First-principles data

| Formula | System | Functional | Remark | ¹¹⁵In NMR quadrupolar coupling parameter C_Q [MHz] | Asymmetry parameter of the nuclear quadrupole interaction |
|---|---|---|---|---|---|
| amorphous InGaZnO4 of low density (5.24 g/cm³) | In atom (bonded to 5 O and 1 H; to 5 O without the defect; 2.26 Å from the defect) at an O vacancy holding two H (charge 0; as two H on metals; the missing O was bonded to 1 In, 1 Ga and 1 Zn; nearest metals Ga at 1.7 Å, Zn at 1.8 Å, In at 2.7 Å, Zn at 2.8 Å and In at 3.5 Å) | r²SCAN | such values missed their lab check, which had only other elements; a learned potential made the glass | 221 | 0.56 |